Simulation summary

optB88-vdW predicts that tetragonal SrF2 (P4_2/mnm) (remark: doubtful: it includes the strain energy of another functional's geometry) has an energy relative to the fluorite structure of 131.8 meV/atom. PBEsol+D3 predicts that CaF2 (P42/mnm) has an energy relative to the fluorite structure of 114.8 meV/atom. BLYP predicts that cubic BaF2 (C2/m before relaxation) has an energy relative to the fluorite structure of -0.03 meV/atom.